First-principles data

Formula & Theory & Remark & log₁₀(k1/s⁻¹), forward step, per site with θ = 1 for each adsorbed reactant, T = 200 °C & log₁₀(k1/s⁻¹), forward step, per site with θ = 1 for each adsorbed reactant, T = 300 °C & log₁₀(k1/s⁻¹), forward step, per site with θ = 1 for each adsorbed reactant, T = 400 °C & Common logarithm of the rate constant of the back reaction in s⁻¹ per site, at 300 °C and unit coverages \\
\hline
reaction RhCp(CO)2* + O* → Rh(CO)2* + cyclo[CH(O)CHCHCHCH]* on Rh(111) & harmonic transition-state theory on RPBE//rev-vdW-DF2 & only an estimate, as no saddle converged & -13.2 & -8.7 & -5.6 & -1.3 \\